Calculated properties

compound & space group & case & functional & remark & net spin moment of the cell [μB] & largest spin moment on one atom [μB] \\
\hline
SbTeBr & C2/m & Bi substituting for Te, 1 in 12 & vdW-DF & doubtful & 0.028 & 0.006 \\